At the rev-vdW-DF2 level, the band of the scissor of CH2 bonded to C and Ru (one mode per cell) at the reacting site after the step Pt(MeCp)Me3 → C9H15Pt* + H* (Pt(MeCp)Me3 dissociates at a C-H bond of the ring's methyl) on (2×2)-O/Ru(0001), 0.25 ML in hcp hollow sites (cell area 1.0 nm²) (remark: not checked against measurements; the product may have lower forms) shows an IR intensity per cell with the field normal to the surface of 8.1 km/mol.

At the PBEsol level, the band of the O-H stretch of weakly hydrogen-bonded OH bonded to two Zn (one mode per cell) at the reacting site before the step O-SiH3* + H2O → O-SiH2(OH)* + H2 (earlier: SiH3(NiPr2) binds at O-H and loses NiPr2 as HNiPr2) on a-InGaZnO4 (6.9 OH/nm²) (cell area 1.2 nm²) (remark: not checked against measurements; one small patch, and a learned potential made the glass) shows an IR intensity per cell with the field normal to the surface of 18 km/mol.

According to PBEsol, the band of the rock of CH3 bonded to O (2 modes per cell) at the reacting site after the step N-H* + Hf(MeCp)2Me(OMe) → N-Hf(MeCp)2(OMe)* + CH4 on NH2/NH-terminated β-Si3N4(0001) (6.0 NH2 nm⁻², 6.0 NH nm⁻²) (cell area 1.5 nm²) (remark: not checked against measurements; the product may have lower forms) has an IR intensity per cell with the field normal to the surface of 0.2 km/mol.

At the PBEsol level, the band of the Hf-N stretch of N bonded to two C and Hf (mixed with the rock of CH3 bonded to C; rock of CH3 bonded to N; the higher in wavenumber of 2 such; 2 modes per cell) at the reacting site after the step N-H* + Hf(NEtMe)4 → N-Hf(NEtMe)3* + HNEtMe on α-cristobalite SiO2(101) surface with 4.9 NH2/nm² (cell area 1.6 nm²) (remark: not checked against measurements; one of several forms of this termination; the product may have lower forms) shows an IR intensity per cell with the field normal to the surface of 6.3 km/mol.

At the PBEsol level, the band of the Ge-Si stretch of SiH3 bonded to Ge (one mode per cell) at the reacting site after the step SiH4(g) → SiH3* + H* (at two bonded surface atoms (bare Ge and bare Ge)) on otherwise H-covered Si(110) (1.3 nm² cell) (remark: not checked against measurements; the product may have lower forms) shows an IR intensity per cell with the field normal to the surface of 0.0 km/mol.

According to r²SCAN+rVV10, the band of the C-C stretch of CH3 bonded to C (mixed with the rock of CH2 bonded to C and Ru; the higher in wavenumber of 2 such; one mode per cell) at the reacting site after the step Ru(dmbd)(CO)3 → Ru(dmbd)(CO)2* + CO* (dmbd = 2,3-dimethylbutadiene) on clean Mo(110) (cell area 1.1 nm²) (remark: not checked against measurements; the product may have lower forms) has an IR intensity per cell with the field normal to the surface of 0.0 km/mol.

At the r²SCAN+rVV10 level, the band of the Hf-O stretch of OH bonded to two Hf (one mode per cell) at the reacting site after the step O-H* + MoO2Cl2 → O-MoO2Cl* + HCl on amorphous HfO2 with 6.7 OH per nm² (1.2 nm² cell) (remark: not checked against measurements; one small patch, and a learned potential made the glass; the product may have lower forms; less sure, as it couples to atoms that were held) shows an IR intensity per cell with the field normal to the surface of 24 km/mol.